| compound | symmetry | case | method | result | expt. |
|---|---|---|---|---|---|
| K₃Na₃MnO₄ | P6₃mc | - | PBE+U | largest spin moment on one atom 4.490 μB | - |
| TlInAsBr | Fmmm | +1% biaxial strain in the (100) plane | DFT (PBE) | calculated band gap 0.00 eV | - |
| Ru₃Ni | Immm | under 1.5 GPa pressure | DFT (PBEsol) | longest distance from Ni to its first shell of neighbours 2.746 Å; change in volume -0.492 % | - |
| SiO2 | P3121 | - | r2SCAN+D3(BJ)-ATM | mean electronic relative permittivity 2.418; long-wavelength refractive index (mean over directions) 1.555; birefringence (extraordinary less ordinary index) 0.009 | electronic permittivity 2.4 (α-quartz), refractive index 1.544 (quartz, at 589 nm, birefringent), size of the birefringence 0.009 (quartz (amethyst), single crystal) |
| AlN | P6₃/mmc | under uniaxial strain of -0.75% in the [112̄0] direction | PBEsol+D3 | lowest optical phonon at the zone centre (negative if imaginary) 205.6 cm⁻¹ | - |
| rock-salt MgSe | Fm-3m | - | GW (G0W0@PBE) | calculated band gap 2.92 eV | MgSe (zinc blende, F-43m): band gap 4.05 eV (300 K) |
| cubic perovskite KCrF₃ | - | - | DFT-LDA | net moment 0.80 μB/atom | - |
| CoPdNi2Si8 | Cm | at 3 GPa | DFT (r2SCAN) | longest distance from Si to its first shell of neighbours 2.928 Å; change in volume -1.728 % | - |